| formula | system | method | remark | lattice part of the thermal conductivity at room temperature with 1 × 10²¹ defects per cm³ [W m-1 K-1] |
|---|---|---|---|---|
| 4H-silicon carbide | scandium atom occupying a carbon lattice site, 4H structure, Sc relaxed to an interstitial-like position next to the vacant hexagonal carbon site, defect charge +1, excluding scattering by free carriers, mean over crystal directions | HSE06 (partly with r2SCAN force constants) + T-matrix and Boltzmann transport | the same calculation in r2SCAN missed its lab check on dopants that give free carriers; the defect's scattering is probably a little low; rough, as it's largely extrapolated to long waves; from a small supercell, whose images affect the defect strongly | 76.3 |